- MgMnTe2 (P-4m2), element: Mn: r2SCAN+U+V mean U_LR (r2SCAN) 4.88 eV, average intersite interaction V with the ligands from r2SCAN linear-response theory 0.05 eV